1. a-InGaZnO₄, Ga atom (bonded to 5 O; to 4 O without the defect; 3.37 Å from the defect) at interstitial H (charge -1; as a hydroxyl; nearest metals Zn at 2.4 Å, Zn at 2.4 Å, Zn at 2.5 Å, In at 2.7 Å and Ga at 2.8 Å): r2SCAN meta-GGA (remark: such values missed their lab check; a learned potential made the glass; metals trap two of the electrons, and in HSE06 such forms are almost never as stable as charge +1; includes a lasting rearrangement of the glass) quadrupole coupling C_Q of ⁷¹Ga 20.7 MHz, field-gradient asymmetry η 0.44
2. a-Ga₂O₃, Ga atom (bonded to 6 O; 2.55 Å from the defect) at interstitial H (charge -1; as a hydroxyl; nearest metals Ga at 2.3 Å, Ga at 2.5 Å, Ga at 2.6 Å, Ga at 2.9 Å and Ga at 3.2 Å): LAK on r2SCAN geometries (remark: such values missed their lab check; a learned potential made the glass; metals trap two of the electrons, and in HSE06 such forms are almost never as stable as charge +1; includes a lasting rearrangement of the glass) quadrupole coupling C_Q of ⁷¹Ga -9.6 MHz
3. gallium zinc oxide (amorphous, 2 Ga per 1 Zn), Ga atom (bonded to 4 O; 2.39 Å from the defect) at an O vacancy (charge +2; the missing O was bonded to 3 Ga; nearest metals Ga at 2.4 Å, Ga at 2.5 Å, Ga at 2.6 Å, Ga at 2.8 Å and Zn at 3.0 Å): r2SCAN meta-GGA (remark: such values missed their lab check; a learned potential made the glass; includes a lasting rearrangement of the glass) quadrupole coupling C_Q of ⁷¹Ga -18.3 MHz, field-gradient asymmetry η 0.27
4. amorphous indium gallium zinc oxide with an atomic ratio of In:Ga:Zn = 1:2:1, Ga atom (bonded to 4 O at 1.85 to 1.87 Å), pristine, quenched model 3: r2SCAN with semicore states (remark: such values missed their lab check; a learned potential made the glass; the sign means little, as η is near 1) quadrupole coupling C_Q of ⁷¹Ga 13.6 MHz
5. indium gallium oxide (amorphous, 1 In per 1 Ga), Ga atom (bonded to 4 O; 3.15 Å from the defect) at an O vacancy holding one H (charge +1; as H on metal; the missing O was bonded to 3 In; nearest metals In at 2.0 Å, In at 2.1 Å, In at 2.5 Å, Ga at 3.2 Å and In at 3.5 Å): r2SCAN meta-GGA (remark: such values missed their lab check; a learned potential made the glass) quadrupole coupling C_Q of ⁷¹Ga 17.9 MHz, field-gradient asymmetry η 0.38
6. amorphous indium gallium zinc oxide with an atomic ratio of In:Ga:Zn = 1:4:1, Ga atom (bonded to 4 O at 1.80 to 1.87 Å) (the lower in coupling of 2 such), pristine, quenched model 2: r2SCAN meta-GGA (remark: such values missed their lab check; a learned potential made the glass) quadrupole coupling C_Q of ⁷¹Ga 13.9 MHz, field-gradient asymmetry η 0.46